Computed values

AlAs (F-43m) with C on 1.56% of the Al sites (3.4×10²⁰ cm⁻³), periodic array of neutral dopants, at the undoped r2SCAN lattice, no spin-orbit coupling
functional: r2SCAN
remark: not checked against measurements
calculated centre of gravity of the minority-spin impurity band in the band gap above the top of the valence band: 1.36 eV
calculated lower edge of the minority-spin impurity band in the gap relative to the VBM: 1.05 eV
calculated top of the minority-spin in-gap impurity band relative to the VBM: 1.45 eV
degree of filling of the minority-spin dopant band in the forbidden gap: 17 %
C contribution to the minority-spin impurity band in the band gap: 23 %
weight on the first coordination shell of C of the minority-spin impurity band (IB) within the bandgap: 39 %